We ran r2SCAN+rVV10 on WOF3 (Cmcm, orthorhombic) (+1.6% biaxial strain in the (100) plane) and found that its perpendicular strain ε⊥ along the (100) normal is -0.497 %.
We ran DFT (r2SCAN) on Ag2Zn (I4/mmm, tetragonal) (+2.4% biaxial strain in the (100) plane) and found that its perpendicular strain ε⊥ along the (100) normal is -3.631 %.
When HgMoO4 (C2/c) (+1.2% biaxial strain in the (100) plane) is calculated with DFT (r2SCAN), the perpendicular strain ε⊥ along the (100) normal is -0.850 %.